Calculated properties

1. Hf2Mn4Ga3C3 in C2/c: r²SCAN average Bader charge of Hf 1.78 e, average Bader charge of Mn 0.74 e, average Bader charge of Ga -0.53 e, average Bader charge of C -1.64 e
2. rhombohedral intermetallic SrLa3Rh8 in R3m: r²SCAN average Bader charge of Sr 1.25 e, average Bader charge of La 1.39 e, average Bader charge of Rh -0.68 e
3. monoclinic intermetallic Sr5Pt2 in C2/c: r²SCAN average Bader charge of Sr 1.04 e, average Bader charge of Pt -2.61 e
4. rhombohedral Li2TlSbCl6 in R-3: r²SCAN+rVV10 average Bader charge of Li 0.91 e, average Bader charge of Tl 0.79 e, average Bader charge of Sb 1.70 e, average Bader charge of Cl -0.72 e